{"compound": "Ta6CN2", "space_group": "P-31m", "system": "P-31m order with 33% unlike pairs", "method": "AM05", "remark": "doubtful: it includes the strain energy of another functional's geometry", "relative energy vs. P312 ordering [meV/atom]": 6.989}
{"compound": "trigonal Nb6CN2", "space_group": "P-31m", "system": "ordered, space group P-31m, 33% unlike pairs", "method": "LAK", "remark": "doubtful: it includes the strain energy of another functional's geometry", "relative energy vs. P312 ordering [meV/atom]": 6.195}